Simulation summary

tetragonal SrMg2Pb [P4/mmm, tetragonal]; LAK; ΔH_f -0.05 eV atom⁻¹
TaWCrC [P-3m1], P-3m1 order with 17% unlike pairs; rSCAN (remark: doubtful: it includes the strain energy of another functional's geometry); ΔH_f 0.12 eV atom⁻¹
trigonal TiPtSSe3 [P3m1, trigonal]; PBE+D3(BJ); ΔH_f -0.78 eV atom⁻¹
monoclinic Ga2BAs2Sb [Cm, monoclinic]; PBE+D3; ΔH_f -0.02 eV atom⁻¹
GeSi7C8 [P3m1]; LDA; ΔH_f -0.18 eV atom⁻¹
hexagonal HfNbAlC [P-6m2, hexagonal], ordered P-6m2 structure with 33% unlike-atom pairs; r2SCAN+SOC (remark: doubtful: it includes the strain energy of another functional's geometry); ΔH_f -0.72 eV atom⁻¹
rhombohedral ZnCdGaIn3O8 [R3m, rhombohedral]; PBEsol; ΔH_f -1.57 eV atom⁻¹
GaAl3O6 [R-3], R-3 order with 50% unlike pairs; WC (remark: doubtful: it includes the strain energy of another functional's geometry); ΔH_f -2.83 eV atom⁻¹